{"compound": "tetragonal BaFeSi4O10", "space_group": "P4/ncc", "method": "r²SCAN+U", "shear modulus [GPa]": 29, "Young's modulus [GPa]": 77}
{"compound": "cubic Sr2AlRuO6", "space_group": "Fm-3m", "method": "r2SCAN", "shear modulus [GPa]": 115, "Young's modulus [GPa]": 287}
{"compound": "LiMnAs", "space_group": "P4/nmm", "method": "r²SCAN+rVV10", "shear modulus [GPa]": 37, "Young's modulus [GPa]": 88}
{"compound": "trigonal InZr3F13", "space_group": "P-3m1", "method": "r²SCAN+rVV10", "shear modulus [GPa]": 24, "Young's modulus [GPa]": 61}
{"compound": "trigonal Mg3Si4(BF4)6F16", "space_group": "P-3", "method": "r2SCAN", "shear modulus [GPa]": 9, "Young's modulus [GPa]": 22}
{"compound": "rhombohedral ZrOSe", "space_group": "R-3m", "method": "r²SCAN+rVV10", "shear modulus [GPa]": 32, "Young's modulus [GPa]": 80}
{"compound": "Co4Zn5", "space_group": "I4/mmm", "method": "r2SCAN", "shear modulus [GPa]": 57, "Young's modulus [GPa]": 150}
{"compound": "monoclinic GdTa3O9", "space_group": "P21/m", "method": "r2SCAN", "shear modulus [GPa]": 93, "Young's modulus [GPa]": 230}
{"compound": "tetragonal Mn4AsPo2", "space_group": "I4/mmm", "method": "r2SCAN", "shear modulus [GPa]": 13, "Young's modulus [GPa]": 31}
{"compound": "rhombohedral Ga2V2S5", "space_group": "R-3m", "method": "r2SCAN", "shear modulus [GPa]": 21, "Young's modulus [GPa]": 52}
{"compound": "monoclinic V2O5", "space_group": "C2/m", "method": "r²SCAN+rVV10", "shear modulus [GPa]": 40, "Young's modulus [GPa]": 102}
{"compound": "tetragonal Ti3Ni5B2", "space_group": "P4/mbm", "method": "r2SCAN", "shear modulus [GPa]": 73, "Young's modulus [GPa]": 195}